First-principles data

We ran r²SCAN-D4//ωB97X-D3(BJ) on the gas-phase dissociative ionization e⁻ + NHtBu → tBu⁺ + NH + 2 e⁻ (parent molecule: tert-butylaminyl radical) (remark: not checked against measurements) and found that its thermochemical threshold energy at 0 K is 9.89 eV.
When the reactant complex of the gas-phase protolysis MoO2Cl2 + HN(CH3)2 → MoO2(N(CH3)2)Cl + HCl (singlet) is calculated with ωB97X-D3(BJ), the H-Cl distance (bond that the reaction forms) is 2.62 Å and the H-Cl Mayer bond order (bond that the reaction forms) is 0.00.
We ran ωB97M-V//r²SCAN+rVV10 on O3 on am-SiO2 with a surface Si-CH3 concentration of 4.1×10¹⁴ cm⁻² (coverage 0.69 per nm², reacted: split into CH3O (with CH3 from the surface, unbound) and O2 (on C and Si), 1 O-O bond opened) (remark: not checked against measurements; one small patch, and a learned potential made the glass; other products may be lower) and found that its reactive adsorption energy from the gas (negative if exothermic) is -5.78 eV.
When a (111) slab in vacuum with 5 cation layers cleaved from bulk cubic HfO2 (space group P-43m) (with 1 HF taken up on each face per 44 Å² cell) is calculated with PBEsol on r²SCAN+rVV10 geometries (remark: not checked against measurements; the film left that phase as it relaxed, and what it became depends on the search; the bare film was held to its symmetry), the energy change from the bare film (per HF taken up, negative if favorable) is -2.341 eV.
When Gd,Sc-codoped m-Hf0.5Zr0.5O2 (P21/c), 3.12% Gd and 3.12% Sc per cation site, compensating V_O on 1.56% of O sites (stress-free, one quasi-random Hf15Zr15GdScO63 cell) is calculated with r²SCAN, the mean static permittivity (at fixed strain) is 18.7, the lowest principal static permittivity (at fixed strain) is 15.6, the middle principal static permittivity (at fixed strain) is 19.5 and the highest principal static permittivity (at fixed strain) is 20.9.
We ran BEEF-vdW on rev-vdW-DF2 geometries on an ordered monolayer of C6H6O (R-OH → RO* + H*, R = phenyl, H* on a surface anion) on α-Al2O3 (surface orientation (0001), no adsorbates) (3.41 molecules per nm², 2 per cell) (remark: this kind of calculation missed its lab check; such changes were mostly too negative) and found that its change in work function on coating (the step in the vacuum level, with no band bending) is 0.18 eV.
When silicon dangling bond with two Si neighbors and one O neighbor, near the interface of a HfO2/SiO2 bilayer on Si(001) (0.6 Å into the Si from interface 1, the upper (001) face of Si against SiO2, total charge 0, reaction: Si• + HF → Si-F + H) is calculated with HISS (remark: one path at one site in one model; the released atom ends up bonded, not free; not checked against measurements), the energy of the transition state relative to the neutral dangling bond alone and HF in the gas is 1.13 eV, the energy of the final state relative to the neutral dangling bond alone and HF in the gas is -0.74 eV and the reaction energy from separated reactants to separated products is -0.14 eV.
When an O atom (bonded to 3 In and 1 Ga; 3.02 Å from the defect) at interstitial H (charge -1; as H on metal; nearest metals In at 1.9 Å, In at 2.0 Å, In at 2.4 Å, Ga at 2.7 Å and Ga at 3.2 Å) in amorphous In-Ga oxide (In:Ga = 2:1) is calculated with LAK on r²SCAN geometries (remark: such values missed their lab check; a learned potential made the glass; usually not the lowest form at this charge), the quadrupole coupling C_Q of ¹⁷O is 2.44 MHz.
When the point defect Ni_Si in 4H-silicon carbide (P63mc, No. 186) (4H polytype, charge +1, spin 1/2, on the hexagonal site of Si, about Cs symmetry, nucleus: Ni with 4 C at 1.92 to 1.94 Å, part of the defect and with the most spin) is calculated with PBEsol on HSE06 geometries (remark: transition-metal guests' couplings missed their lab check; the orbital term is left out, and may be large), the axial ⁶¹Ni hyperfine coupling b (A∥ = a + 2b) is -41.5 MHz.
When interstitial H next to interstitial H in β-Si3N4 (P63/m) (charge -1, spin 1/2, about Cs symmetry, nucleus: N with 3 Si at 1.70 to 1.74 Å, 1.74 Å from the atom with the most spin) is calculated with r²SCAN on HSE06 geometries (remark: this charge is never the stable one), the quadrupole coupling eQVzz/h of ¹⁴N is -1.83 MHz and the net spin on the atom (in its Voronoi cell) is 0.090 electrons.
When perovskite SrHfO3 with 1 Y for Hf and 1 Nb for Hf in 8 formula units (lowest arrangement found, stress-free, space group P-1, pseudocubic axes a ≤ b ≤ c) is calculated with PBEsol on r²SCAN+rVV10 geometries (remark: not checked against measurements), the mean Born effective charge of Nb along a is 7.16 e, the mean Born effective charge of Nb along b is 7.14 e, the mean Born effective charge of Nb along c is 6.60 e, the mean Born effective charge of Y along a is 4.32 e, the mean Born effective charge of Y along b is 4.28 e and the mean Born effective charge of Y along c is 4.63 e.
We ran HSE06 (relaxed in HSE06) on one added water molecule (whole or as two hydroxyls) in amorphous InGaZnO4 (cooled at 3 K/ps) (at a site beside a void where it rests at charge 0 as two hydroxyls, with O bonded to Zn at 1.94 Å, Zn at 2.10 Å, In at 2.24 Å, and O bonded to Zn at 2.13 Å, In at 2.23 Å, In at 2.26 Å) (remark: a learned potential made the glass; not checked against measurements, and a related check on crystals missed; one site in one model) and found that its energy as two hydroxyls less that as the whole molecule is -0.56 eV.
We ran r²SCAN + a Boltzmann size-effect model on C49 hafnium disilicide ((001) top surface, current along [100], single crystal with fully diffuse surfaces) (remark: not checked against measurements; its bulk resistivity comes from a calculation that missed its lab check) and found that its thin-film resistivity at 295 K (5 nm thick) is 40.1 μΩ cm, its thin-film resistivity at 295 K (10 nm thick) is 27.9 μΩ cm and its thin-film resistivity at 295 K (20 nm thick) is 21.0 μΩ cm.
We ran transition-state theory on optB88-vdW//r²SCAN+rVV10 on (dimethylamino)trimethylsilane adsorbed on Si0.5Ge0.5(100), with OH on each dimer's Si and H on its Ge, on alternate sides of the row (1.22 nm² cell, gas at 10 Pa) (remark: not checked against measurements; one random arrangement of the alloy) and found that its log10 of the equilibrium fractional coverage by the intact molecule, ignoring reactions (250 °C) is -5.1.
When MgO (magnesium oxide) (Fm-3m, No. 225) (in shear on (111) along [-1-12], other stresses relaxed) is calculated with r²SCAN, the volume change (at 1.4% shear strain) is 0.0 %, the volume change (at 3.5% shear strain) is 0.2 %, the volume change (at 7% shear strain) is 0.6 %, the volume change (at 10.5% shear strain) is 1.4 % and the volume change (at 14% shear strain) is 2.4 %.
When vacancy-mediated migration of Co in RuAl (ruthenium aluminide) (Pm-3m, No. 221) (on Ru's site, paired with a vacancy of Ru) is calculated with r²SCAN (remark: not checked against measurements), the solute-vacancy binding energy (positive if they attract) is 0.01 eV.